Computed values

| Formula | Symmetry | Method | Computed band gap [eV] |
|---|---|---|---|
| MnRh2Cu6 | C2/m | PBEsol | 0.00 |